First-principles data

[DFT-r2SCAN] ZnPtZrMg in F-43m: mean Bader basin volume (Mg) = 5.5 Å³, mean Bader basin volume (Zr) = 14.2 Å³, mean Bader basin volume (Pt) = 30.1 Å³, mean Bader basin volume (Zn) = 18.9 Å³
[r2SCAN+rVV10] Bi2SnSr2 in P4/mbm: width of hyperbolic range = 0.00 eV, mean interband ε2 from 800 to 2500 nm = 18
[DFT-r2SCAN] Cr2SrP2 in I4/mmm: volume = 19 Å³ per atom
[r2SCAN+rVV10] OsPr3I3 in P21/m: energy of formation = -1.1 eV per atom
[DFT-r2SCAN] AlY4Ge8 in Pmm2: plasma frequency = 3.30 eV, rms Fermi velocity = 5.64 ×10⁵ m/s, resistivity times mean free path = 28.4 ×10⁻¹⁶ Ω m², lowest plasma frequency = 1.47 eV, highest plasma frequency = 4.09 eV, resistivity times mean free path along best axis = 17.9 ×10⁻¹⁶ Ω m²
[DFT-r2SCAN] Y2ScMg in Imm2: mean Bader basin volume (Y) = 25.0 Å³, mean Bader basin volume (Sc) = 27.5 Å³, mean Bader basin volume (Mg) = 32.5 Å³
[DFT-r2SCAN] AlNdBa2O5 in P21: hole mass (along b) = 4.2 m_e, hole mass (at 16° from a) = 31 m_e
[r2SCAN+U+rVV10] VRb2Cl4F2 in C2/m: hole mass (along b) = 9.3 m_e, hole mass (normal to the ab plane) = 12 m_e, hole mass (along a) = 48 m_e